First-principles data

BiI2LaO2 [P4mm]; r2SCAN+D3(BJ); calculated energy band gap 1.95 eV
magnesium tin sulfide (MgSnS3) [Pnma]; vdW-DF2 (remark: doubtful: it relaxed to a cell whose proportions differ from the given one's by over 8%); formation energy -0.80 eV per atom
Ge2Pb3Si [Imm2]; r2SCAN; electronic density of states near the Fermi level (within about 0.2 eV) 0.118 states/eV per atom
barium bismuth oxide (BaBi2O4) [C2/m], +2.4% biaxial strain in the (100) plane, other dimensions held; PET-OMAD-S+D3(BJ) (machine-learned potential); frequency of the lowest Γ-point optical mode (negative values denote imaginary frequencies) 41.36 cm⁻¹
SnP3 [Pmm2]; r2SCAN; electronic density of states near the Fermi level (within about 0.2 eV) 0.391 states/eV per atom
Cu3S2TaTe2 [Cmm2], +1.5% uniaxial strain along [010]; r2SCAN+SOC; calculated direct gap E_g,dir 1.894 eV
AlAs2Ga4P3 [R3m], +3% biaxial strain in the (10-10) plane, other dimensions held; PBEsol (remark: doubtful); total (electronic + ionic) dielectric constant 14.3
Heusler Co2MnSb [Fm-3m]; r2SCAN; magnetic moment 1.50 μB per atom
Ca2LiNTe [P4/mmm]; PBEsol; frequency of the lowest Γ-point optical mode (negative values denote imaginary frequencies) 107.5 cm⁻¹
Ga5P4Sb [I-4m2]; HSE06; calculated energy band gap 1.44 eV
AsGa6N2P3 [P3m1]; PBEsol; atomic volume 17.4 A^3/atom
K2TlVSe4 [I-42m]; AM05; calculated energy band gap 1.20 eV
lanthanum nickel aluminum silicide (La2Ni8AlSi) [Immm]; SevenNet-0 (machine-learned potential); frequency of the lowest Γ-point optical mode (negative values denote imaginary frequencies) 54.12 cm⁻¹
La2NiO2 [I4/mmm]; HSE06; magnetic moment 0.20 μB per atom
beryllium zinc selenide (Be3ZnSe4) [P-43m], at 5 GPa; PBEsol; calculated direct gap E_g,dir 2.444 eV
Cs2Na2HgP2 [R-3m]; BLYP+D3(BJ) (remark: doubtful); total (electronic + ionic) dielectric constant 8.6
calcium silicide (Ca3Si5) [P-62m]; r2SCAN+D3(BJ); atomic volume 22.0 A^3/atom
intermetallic In2SnPb [I-4m2], -1% uniaxial strain along [010]; PBEsol; frequency of the lowest Γ-point optical mode (negative values denote imaginary frequencies) 58.55 cm⁻¹
CHf2N3Nb2 [P-3m1]; r2SCAN+rVV10; atomic volume 11.2 A^3/atom
intermetallic TiRh2Al3 [P4/mmm]; PBEsol; electronic density of states near the Fermi level (within about 0.2 eV) 0.411 states/eV per atom; G_H 90.83 GPa; isotropic Young's modulus in the Voigt–Reuss–Hill (VRH) scheme 230.4 GPa; elastic constant C11 293.6 GPa; elastic constant C12 92.53 GPa; elastic constant C13 131.2 GPa
CdSe3TeZn3 [R3m]; HSE06; atomic volume 26.0 A^3/atom
Al6N5P [P31m], -2.4% biaxial strain in the (0001) plane; r2SCAN; calculated direct gap E_g,dir 3.964 eV
GeB2ZrS3O3 [P1]; r2SCAN; frequency of the lowest Γ-point optical mode (negative values denote imaginary frequencies) 63.16 cm⁻¹; mean electronic dielectric constant ε_∞ 4.996; polarization-averaged long-wavelength refractive index 2.235
B4 zinc oxide; DD-RSH-CAM; calculated energy band gap 3.44 eV [experiment: band gap = 3.37 eV (wurtzite, bulk)]
aluminum tin iodide (Al2SnI6) [R3]; rVV10; atomic volume 40.5 A^3/atom
lithium silver ruthenium hydride (LiAgRuH6) [P-6m2], on the lattice of LiInRuH6; WC; electronic density of states near the Fermi level (within about 0.2 eV) 0.311 states/eV per atom
As4Ga5P [I-4m2], +1.6% biaxial strain in the (001) plane; HSE06; calculated direct gap E_g,dir 1.278 eV; E_strain 4.496 meV atom⁻¹; avg. in-plane stress (+ = tension) 1.970 GPa [experiment: GaP0.2As0.8 (alloy, F-43m): band gap = 1.67 eV (polycrystal, 1e+17 carriers per cm³, 300 K, direct, electroreflectance)]
GaAl2BP4 [P3m1]; PBEsol; formation energy -0.29 eV per atom
rubidium cesium gold phosphide (RbCsAu4P2) [I-4m2]; r2SCAN; atomic volume 32.9 A^3/atom
intermetallic BaMgIn3 [I-4m2], +0.5% biaxial strain in the (001) plane; PBEsol; frequency of the lowest Γ-point optical mode (negative values denote imaginary frequencies) 44.76 cm⁻¹
Al5As4Bi3In2 [R3m], -0.8% uniaxial strain along [1-100]; PBEsol; atomic volume 27.9 A^3/atom
Cl5IIn4Na2 [C2/m]; PET-OMat-S (machine-learned potential); largest normal-mode wavenumber at the simulation cell's Brillouin-zone center 139.4 cm⁻¹